Computed values

[HSE06] AlAs8Ga7 [F-43m], Zn at an interstitial site, atomically ordered alloy: shortest Zn–As separation, defect charge +2 = 2.50 Å